An O atom (bonded to 4 In; 3.13 Å from the defect) at an O vacancy holding two H (charge +2; as one H on metal and a hydroxyl; the missing O was bonded to 4 In; nearest metals In at 1.9 Å, In at 2.0 Å, In at 2.4 Å, In at 2.6 Å and In at 3.3 Å) in amorphous In-Zn mixed oxide with a molar In-to-Zn ratio of 2:1 was studied in r2SCAN (remark: such values missed their lab check; a learned potential made the glass; includes a lasting rearrangement of the glass), where its C_Q(¹⁷O) equals 2.32 MHz and its quadrupolar asymmetry parameter ηQ equals 0.45.
The reaction Si-H* + Ge(OEt)4 → Si-Ge(OEt)3* + EtOH (ligand exchange on a hydrogen-ended surface) on Si(100)-(2×1):H (one H per dimer atom) (A_cell = 1.18 nm²) was studied in HSE06-D3(BJ)//r2SCAN+rVV10 (remark: not checked against measurements), where its reactant Ead (negative for exothermic adsorption) equals -0.70 eV, its ΔE from infinitely separated reactants to infinitely separated products equals -0.63 eV, its reaction energy at the best site found, after byproduct desorption and relative to the separated reactants equals -0.77 eV, its E(adsorbed products before desorption) − E(separated reactants) equals -1.19 eV and its energy of desorption of the volatile reaction product equals 0.56 eV.
Within r2SCAN, an In atom (bonded to 5 O; to 4 O without the defect; 3.13 Å from the defect) at an O vacancy (charge +2; the missing O was bonded to 1 In, 1 Ga and 2 Zn; nearest metals Ga at 2.1 Å, Zn at 2.4 Å, In at 2.6 Å, Zn at 2.8 Å and In at 3.1 Å) in amorphous In-Ga-Zn oxide (In:Ga:Zn = 2:1:2) (remark: such values missed their lab check, which had only other elements; a learned potential made the glass; includes a lasting rearrangement of the glass) is found to have a C_Q(¹¹⁵In) of 192 MHz and a quadrupolar asymmetry parameter ηQ of 0.45.
Within LAK on r2SCAN geometries, a Ga atom (bonded to 5 O at 1.87 to 1.98 Å) (the lower in coupling of 2 such) in amorphous In-Ga oxide (In:Ga = 1:2) (defect-free, quenched sample 7) (remark: such values missed their lab check; a learned potential made the glass) is found to have a nuclear quadrupole coupling constant C_Q of ⁷¹Ga of 10.3 MHz.
Within B2GP-PLYP-D3(BJ)//ωB97X-D3(BJ), the gas-phase dissociative electron attachment e⁻ + LaPhCl2 → LaCl2⁻ + Ph (remark: not checked against measurements) is found to have a 0 K thermochemical limit for the reaction of 2.16 eV.
the elementary step Si₂H₆_ad → 2 SiH₃_ad on Rh(211) with a Cl precoverage of 5.6 × 10¹⁴ atoms/cm² (slab cell with a surface area of 1.07 nm²) was studied in rev-vdW-DF2 (remark: this method missed its lab check on clean surfaces' barriers; the path may rise further; any barrier to entering the layer is left out; only an estimate, as no saddle converged; the top lies below the separated reactants or products), where its transition-state energy relative to the gas-phase reactant equals -0.36 eV.
One H2 molecule in vitreous Zr₂Al₂O₇ was studied in transition-state theory on r2SCAN on r2SCAN+rVV10 geometries (remark: not checked against measurements; a learned potential made the glass; for the intact gas, which may also react with the glass; uncertain by an order of magnitude or more; a real film may be far more permeable; in some cells one of the path's saddles is unconfirmed, so the barrier may be too low, or a lower path may be missing, or the gas reacts beyond the saddle, or the gas only turns or shifts at the saddle), where its log10 of the permeability coefficient in mol/(m·s·Pa) at infinite dilution and 25 °C, median over 5 simulation cells equals -56.0, its log10 of the permeability coefficient in mol/(m·s·Pa) at infinite dilution and 200 °C, median over 5 simulation cells equals -40.4 and its log10 of the permeability coefficient in mol/(m·s·Pa) at infinite dilution and 400 °C, median over 5 simulation cells equals -32.5.
Within RPBE//r2SCAN+rVV10, the reaction 1/2 I2(g) → I(surface) on I-covered Ir(100) at a coverage of 6.8 I atoms/nm², starting from the clean surface (1.18 nm² slab cell) (remark: r2SCAN+rVV10 missed its lab check) is found to have an average ΔE of reaction over the coverage range from zero to the present coverage of -1.19 eV and an average reaction energy from 3.4 per nm² to this coverage of -0.71 eV.
Within LAK on r2SCAN geometries, an O atom (bonded to 4 In; 3.57 Å from the defect) at interstitial H (charge -1; as a hydroxyl; nearest metals In at 2.4 Å, Zn at 2.5 Å, In at 2.7 Å, In at 2.9 Å and In at 2.9 Å) in amorphous In-Zn oxide (In:Zn = 5:1) (remark: such values missed their lab check; a learned potential made the glass; it may ionize in a larger cell; metals trap two of the electrons, and in HSE06 such forms are almost never as stable as charge +1) is found to have a C_Q(¹⁷O) of -2.03 MHz.
Within transition-state theory on r2SCAN+rVV10, the reaction H(g) + F* → HF(g) (abstraction by a radical) at a surface C atom on otherwise H-covered diamond(110) (a neighbouring C bears H, 1.07 nm² cell) (remark: this method missed its lab check on barriers) is found to have a log10 r (r in s⁻¹ per free site), from the gas phase at 1 Torr and 700 °C of 2.7, a log10 r (r in s⁻¹ per free site), from the gas phase at 1 Torr and 900 °C of 3.3 and a log10 r (r in s⁻¹ per free site), from the gas phase at 1 Torr and 1100 °C of 3.7.
A pair made of a C-for-O substitution and a Si-for-Zr substitution in baddeleyite (ZrO₂) (charge -1, spin 1/2, on the O site with 4 Zr at a mean 2.21 Å, about C1 symmetry, nucleus: O with 3 Zr at 2.07 to 2.13 Å, 2.58 Å from the atom with the most spin) was studied in DD-PBE0 on HSE06 geometries (remark: this charge is never the stable one), where its a_iso(¹⁷O) equals -26.3 MHz, its ¹⁷O anisotropic HFCC A_aniso (A∥ = A_iso + 2A_aniso) equals -11.7 MHz, its quadrupolar coupling constant χ of oxygen-17 equals 1.45 MHz and its Voronoi spin population of the atom equals 0.074 electrons.
A pair made of an Al-for-Zr substitution and a La-for-Hf substitution in HfZrO₄ (Pc) (polar orthorhombic phase, Hf and Zr in alternate (001) planes, charge -2, atom: Al with 5 O at 1.81 to 2.01 Å, part of the defect) was studied in r2SCAN ΔSCF (remark: such values missed their lab check, which had only other elements), where its Al 2p BE shift referenced to the aluminum-on-hafnium defect with charge -1 equals -0.24 eV, its Al 2p initial-state CLS vs. Al_Hf (q = -1) equals -0.26 eV and its final-state contribution to the Al 2p core-level shift relative to Al on the Hf site in charge state -1 equals 0.02 eV.
Within transition-state theory with Eckart tunneling on PW6B95-D3(BJ)//ωB97X-D3(BJ), the gas-phase abstraction MoCp2Cl2 + CH3 → MoCp2Cl + CH3Cl (remark: not checked against measurements) is found to have a log10(k∞/cm³ molecule⁻¹ s⁻¹) at 100 °C of -18.0, a log10(k∞/cm³ molecule⁻¹ s⁻¹) at 200 °C of -17.1, a log10(k∞/cm³ molecule⁻¹ s⁻¹) at 300 °C of -16.4 and a log10(k∞/cm³ molecule⁻¹ s⁻¹) at 400 °C of -16.0.
Within HSE06, the Si3≡C• center with its central C replaced by As near the polar-face 4H-SiC/SiO₂ interface (in the 4H-SiC, 1.0 Å away from interface 2 with SiO₂, C face (0001̄)) (remark: one site in one model; this method missed its lab check) is found to have an ε(+1/0) − E_VBM, 4H-SiC of 0.05 eV.
Within rev-vdW-DF2, the band of the antisymmetric Mo-O stretch of O bonded to two Al and Mo (mixed with the skeletal bend at Al bonded to six O; 2 modes per cell) at the reacting site after the step O-H* + (O)2MoF4* → (O)3MoF3* + HF (earlier: MoF6 binds at O-H and loses F as HF, then the grafted group loses F as HF to another O-H) on surface-hydroxylated α-Al₂O₃(0001) with bridge-bonded OH at an areal density of 15.3 nm⁻² (1.4 nm² per periodic cell) (remark: the product may have lower forms) is found to have a mean internuclear distance r of the bonds taking part in the stretch of 1.846 Å.
The band of the twist of NH2 bonded to two Hf (mixed with the wag of NH2 bonded to two Hf; one mode per cell) at the reacting site after the step N-H* + HfCl4 → N-HfCl3* + HCl on monoclinic HfO₂(001) after amination, bearing bridging NH₂ at 3.8 nm⁻² and bridging OH at 3.8 nm⁻² (1.1 nm² per periodic cell) was studied in r2SCAN+rVV10 (remark: not checked against measurements; the product may have lower forms), where its infrared band strength per cell for out-of-plane polarisation equals 0.1 km/mol.
Within r2SCAN ΔSCF, a pair made of substitutional As and substitutional Sn in alpha-Ge (at the measured lattice, charge +1, atom: Ge with 3 Ge at 2.45 to 2.46 Å and 1 As at 2.48 Å, 2.5 Å from the defect) (remark: such values missed their lab check; one k-point can split like atoms by about 0.3 eV) is found to have a Ge 2p core-level shift (CLS) referenced to the ideal bulk crystal of 0.54 eV, a Ge 2p initial-state CLS vs. defect-free bulk of 0.53 eV and a final-state contribution to the Ge 2p core-level shift relative to the perfect crystal of 0.01 eV.
Within PBEsol on r2SCAN geometries, Sn on Ti's site in amorphous Ti35Al15N50 (mean over sites) (remark: not checked against measurements; a learned potential made the glass) is found to have a substitutional formation energy referenced to bulk Sn and bulk Ti of 4.19 eV.
An ordered monolayer of the phosphonic acid C8H19O3P (R-PO(OH)2 → RPO3* + H2, R = octyl) on bare Ag(111) (4.63 molecules per nm², 1 per cell) was studied in BEEF-vdW on rev-vdW-DF2 geometries (remark: not checked against measurements), where its SAM formation energy per molecule vs the unfunctionalized surface and gas-phase precursor (negative if exothermic) equals 0.36 eV and its Φ_bare equals 4.65 eV.
Within optB88-vdW//rev-vdW-DF2, the reaction SiCl3OCH3* → SiCl2OCH3* + Cl* on Si-terminated ZrSi2(021) (axes c < a < b) (remark: the same calculation in rev-vdW-DF2 missed its lab check; an adsorbed state has a lower form, perhaps behind a barrier; the saddle is mainly another motion than the bond's breaking) is found to have an activation energy (Ea) relative to the adsorbed reactant state of 0.25 eV.
Within r2SCAN, an H atom (neighbours Zn at 1.80 Å (which has 4 O), In at 1.97 Å (5 O), In at 2.34 Å (5 O); nearest O at 2.27 and 2.35 Å) at an O vacancy holding one H (charge 0; as H on metal; the missing O was bonded to 1 In, 2 Ga and 1 Zn; nearest metals Ga at 1.8 Å, In at 1.9 Å, Zn at 2.6 Å, Ga at 2.6 Å and In at 3.6 Å) in amorphous In-Ga-Zn oxide (In:Ga:Zn = 1:2:1) (remark: not checked against measurements; a learned potential made the glass; this form is never the stable one in HSE06) is found to have a ¹H isotropic hyperfine parameter a of 119 MHz, a ¹H A-tensor principal value (smallest by absolute value) of 116 MHz, a ¹H hyperfine interaction along the principal axis of second-strongest coupling of 117 MHz and a ¹H hyperfine interaction along the principal axis of strongest coupling of 124 MHz.
An added O atom (bonded to 2 Si at 1.59 to 1.78 Å with an angle of 134°; 0.5 Å into the amorphous Si4O5N2 from the interface) at a Si dangling bond (backed by three Si, a model of the Pb1 centre) with added O (charge -1; 0.2 Å into the Si from the interface) in a stack of Si₄O₅N₂/Si(001) was studied in PBEsol ΔSCF on HSE06 geometries (remark: atoms' shifts narrowly missed their lab check; one small model of the interface), where its O 1s core-level shift with respect to the mean binding energy in the interior of a-Si₄O₅N₂ without the defect equals -2.93 eV, its initial-state component of the O 1s binding-energy shift, referenced to the average peak position inside the pristine a-Si₄O₅N₂ equals -1.92 eV and its O 1s binding energy shift arising from final-state effects, relative to the average line inside the amorphous Si₄O₅N₂ in the absence of the defect equals -1.01 eV.
Within rev-vdW-DF2, (CH₃)₂NNH₂* dissociation to CH₃N(CH₂)NH₂* + H* on CH₂CHCH₂/Ru(0001) with 2.9 CH₂CHCH₂ species/nm² (slab cell with a surface area of 1.02 nm²) (remark: this method missed its lab check on clean surfaces' barriers) is found to have an activation energy (Ea) relative to the adsorbed reactant state of 0.58 eV and a ΔΔE_TS (covered − clean, each vs. gas phase) of 0.75 eV.
Within LDA on r2SCAN+rVV10 geometries, a shorted capacitor of polar (Pca21) Hf0.5Zr0.5O2 (001) on Ti-ended TiN(111) and under Mo(110) (8 cation planes thick, ordered alloy, rock-salt TiN and bcc Mo strained to fit the film, abrupt single-domain model, polarization counted from cubic fluorite, polarized toward the top interface) (remark: not checked against measurements) is found to have an out-of-plane electric field E_film (negative if opposed to the polarization P) of 3.1 MV/cm.
The reaction Si-CH3 + HBr → Si-Br + CH4 of one molecule with one Si-CH3 bond in hydrogenated amorphous silicon carbide (a-SiC:H, 42 at.% H, Si₄₀C₄₄H₆₀ cell) (at one typical 1.89 Å bond of the attacked SiC4 unit, leaving-group C attached to 3 H and 1 Si, its other bonds at 111°, 111° and 112° to this one) was studied in r2SCAN+rVV10 (remark: barely checked against measurements; the glass is a bond-switching model; probably about 0.2 eV too low, to judge by coupled cluster on molecules), where its transition-state energy relative to the gas-phase molecule and pristine glass equals 1.55 eV and its energy barrier relative to the most stable pre-reaction complex at the bond equals 0.75 eV.
the addition of H₂O to aqueous [B(C₂H₃O₂)(OH)₂] with loss of H⁺ to form [B(C₂H₃O₂)(OH)₃]⁻ (ligand, in any protonation state: acetate) was studied in ωB97M-V/SMD//B3LYP-D4 with no outer waters and a literature proton hydration energy (remark: this method missed its lab check; the method's mean absolute error on like measurements is 4.1 log units), where its −log₁₀ Ka (T = 25 °C) equals 4.2 and its standard free energy of reaction (ΔG°_r, 25 °C) equals 23.8 kJ/mol.
Within HSE06, an N vacancy with added OH near the interface of Si3N4 on the polar faces of GaN (1.2 Å into the amorphous Si3N4 from interface 1, the Ga face, (0001), of GaN against Si3N4) (remark: one site in one model; the passivant doesn't stay bonded at the defect; this method missed its lab check) is found to have an E(+2/0) − EV, with EV of GaN of 2.35 eV.
Within HSE06, a Ni-for-Si substitution in 3C-SiC (F4̄3m) (3C polytype, charge -1, spin 3/2, about Td symmetry, nucleus: Ni with 4 C at 1.98 Å, part of the defect and with the most spin) (remark: transition-metal guests' couplings missed their lab check; the orbital term is left out, and may be large) is found to have a ⁶¹Ni anisotropic hyperfine coupling (A∥ − A_iso)/2 of 0.00 MHz.
Within r2SCAN, P substituting for Mo at the coincidence interface of tetragonal MoSi2(110) with O-terminated α-quartz SiO2(0001) (substituting on the most open Mo site, one solute atom per 1.59 nm², matched at 9:7 surface cells, rotated by 19°, SiO2 strained by 4.4% and 4%) (remark: not checked against measurements; an idealized interface, with no sites tried inside the SiO2; the partner has distorted) is found to have a segregation energy relative to a substitutional site in bulk MoSi₂ (negative = favorable segregation) of -4.97 eV.
A P-for-Al substitution in tetragonal GaAlSb₂ (P4̄m2) (ordered compound, μi set to the pure elements) was studied in r2SCAN+rVV10 with HSE06 band edges (remark: not checked against measurements), where its midgap formation energy equals 2.11 eV and its preferred defect charge q with the electron chemical potential at mid-gap equals 1 e.
Within r2SCAN with a full core hole, an O atom (of a hydroxyl; neighbours Zn at 2.09 Å (which has 4 O), In at 2.19 Å (6 O), In at 2.34 Å (6 O); H at 0.986 Å; 0.99 Å from the defect) at interstitial H (charge +1; as a hydroxyl; nearest metals Zn at 2.4 Å, Zn at 2.4 Å, Zn at 2.6 Å, In at 2.6 Å and In at 2.9 Å) in amorphous In-Zn mixed oxide with a molar In-to-Zn ratio of 1:3 (remark: such values missed their lab check; a learned potential made the glass) is found to have a shift in the O K-edge absorption threshold with respect to the same atom without the defect of 1.78 eV and an O K-edge absorption centroid shift relative to the same atom without the defect of 1.18 eV.
Within HISS + transition-state theory with r2SCAN prefactors, interstitial fluorine in amorphous gallium zinc oxide (Ga:Zn = 1:1) (site-averaged value) (remark: a learned potential made the glass; not checked against measurements; a lower hop is often missed; one hop doesn't show how mobile it is) is found to have a decimal logarithm of the per-second rate for F hopping to another site over the lowest barrier, charge -1, at 100 °C of -2.3, a decimal logarithm of the per-second rate for F hopping to another site over the lowest barrier, charge -1, at 250 °C of 2.1 and a decimal logarithm of the per-second rate for F hopping to another site over the lowest barrier, charge -1, at 400 °C of 4.5.